Simulation summary

Within r²SCAN+rVV10, initially bare monoclinic HfO2(-111), after adsorbing 10.7 HBr per nm² (1.31 nm² cell) (remark: a rebuilt layer, which a real surface needn't reach) is found to have a mean Bader charge before modification of surface O bonded to 1 H of the added atoms of -1.39 e, a ⟨q_Bader⟩ after modification, surface O coordinated by 1 added H of -1.36 e, a mean d(O–Hf) of intact back bonds, pre-modification, surface O receiving 1 added H of 2.196 angstrom and an avg. O-Hf back bond length, modified surface, intact bonds, surface O with 1 added H of 2.244 angstrom.